PET-OMAD-S (machine-learned potential) gives AuIn<sub>2</sub>Sb<sub>2</sub> (P-1) (-1.5% biaxial strain in the (001) plane) an atomic volume of 24.3 Å3/atom.
r2SCAN+rVV10 predicts that H2CoO2 (P-3m1) has a magnetic moment per atom of 0.60 μB per atom.
DFT-LDA gives GaAlP<sub>2</sub> (P3m1) (-1.5% uniaxial strain along [0001]) an average transverse strain of 0.307 %.
PBE0@PBE predicts that Ga<sub>8</sub>P<sub>3</sub>As<sub>3</sub>Sb<sub>2</sub> (Pm) (+3.6% shear strain between [001] and [010]) (remark: doubtful: a single step from semilocal orbitals may not be sound here) has a calculated lowest direct bandgap of 1.406 eV.
MACE-MPA-0 (machine-learned potential) predicts that BeO (Fm-3m) has a ΔE (vs. P42/mnm phase) of 497.2 meV/atom.
GGA-PBE gives InCu<sub>2</sub> (P6/mmm) an atomic volume of 15.6 Å3/atom.
GGA-PBEsol predicts that PbZnSiSe<sub>4</sub> (I-4) has an E<sub>f</sub> of -0.39 eV/atom.
PBE+D3(BJ) predicts that 1T-platinum(IV) selenide has a bulk modulus of 71 GPa.